Calculated properties

We ran DFT (PBE) on LaYNi8B2 (P6/mmm, No. 191) and found that its E_form is -0.47 eV/atom.

When In4GaP3Sb2 (R3m, No. 160) is calculated with PET-MAD-S 1.6 (machine-learned potential), the E_form is -0.23 eV/atom.

When Hf3Zr2N5 (Immm, No. 71) is calculated with DFT (PBE) (remark: doubtful: it includes the strain energy of another functional's geometry), the E_form is -1.73 eV/atom.

When boron phosphide (BP) (Fmm2, No. 42) is calculated with r2SCAN+rVV10, the E_form is -0.07 eV/atom. When BP (cubic, F-43m) is measured, the formation enthalpy is -29 kcal/mol (295 K, from violet phosphorus).

We ran DFT (PBE) on Cd2SO (P4/mmm) (remark: doubtful: it includes the strain energy of another functional's geometry) and found that its E_form is -0.58 eV/atom.

We ran RPBE on strontium hafnium sulfide (SrHfS3) (P4mm, No. 99) (remark: doubtful: it includes the strain energy of another functional's geometry) and found that its E_form is -1.74 eV/atom.

When W2IrCo5 (Amm2, No. 38) is calculated with MACE-MPA-0 (machine-learned potential), the E_form is -0.12 eV/atom.

We ran PET-MAD-S 1.6 (machine-learned potential) on Ga2AsSb (P3m1) and found that its E_form is -0.30 eV/atom.